Q: What does DFT (r2SCAN) give for Y2P [P4/nmm]?
A: The bulk modulus is 78 GPa.

Q: What does hybrid DFT (HSE06) give for In5AlP4As2 [P3m1] (ε_biax = +1% in the (11-20) plane)?
A: The computed band gap is 0.87 eV.